First-principles data

PET-MAD-S 1.6+D3(BJ) (machine-learned potential) gives ordered Ba₀.₅Sr₀.₅TiO₃ (I4mm) (remark: doubtful: the cell and its end members may not have kept one structure) a mixing enthalpy with respect to P4mm BaTiO₃ and P4mm SrTiO₃ of 9.052 meV/atom.